| crystal | space group | theory | theoretical band gap [eV] |
|---|---|---|---|
| CdInPS | R3m | r2SCAN | 1.15 |
| BaAgZn2 | R3m | LDA | 0.00 |